First-principles data

When Mg-site Na next to a Mg-site vacancy in magnesium oxide (MgO) (Fm-3m) (charge 0, spin 3/2, about Cs symmetry, nucleus: Na with 6 O at 2.21 to 2.25 Å, part of the defect, 2.25 Å from the atom with the most spin) is calculated with r2SCAN on HSE06 geometries (remark: the isotropic part lacks core polarization), the ²³Na Fermi contact term is -2.59 MHz and the anisotropic ²³Na hyperfine constant b (A∥ = a + 2b) is -0.37 MHz.